First-principles data

With r2SCAN, we obtain for HfNb3O8 (space group R-3m) (+2% biaxial strain in the (0001) plane) a density of states N(E) averaged over approximately E_F ± 0.4 eV of 0.619 states/eV per atom. Calculations on Mg2AsBiO6 (space group R3, No. 146) with MACE-MPA-0 (machine-learned potential) yield a G_H of 60.59 GPa, a Hill-averaged Young's modulus of 158.1 GPa, a C11 of 238.9 GPa, a C12 of 104.9 GPa, a C13 of 83.24 GPa and a C33 of 199.3 GPa. Calculations on Pd3Se2 (space group R32, No. 155) with r2SCAN yield a calculated band gap of 0.00 eV. Calculations on cubic LaTiO3 (space group Pm-3m, No. 221) with WC yield a density of states N(E) averaged over approximately E_F ± 0.2 eV of 0.389 states/eV per atom.